First-principles data

Task: estimate the LAK result for the neutral N vacancy (next to 2 Ge and 1 Si) in Si3Ge3N8 (space group R3) (28-atom cell).
Answer: net spin moment of the cell 1 μB and largest spin moment on one atom 0.232 μB

Task: estimate the PBE result for a Ge dopant on an Al site (site 5 of 5) in WMoAl10 (space group P312) (1 in 40).
Answer: density of states within about 0.4 eV of the Fermi level 0.209 states/eV per atom

Q: What does r2SCAN give for MgCd3O4 (space group Pm-3m)?
A: The formation energy is -1.60 eV per atom.

Q: What does SCC-DFTB (tight binding) give for a neutral Si vacancy (site 4 of 4) in Si (space group C2/m) (48-atom cell, from the pure elements) (remark: doubtful)?
A: The formation energy is 3.71 eV.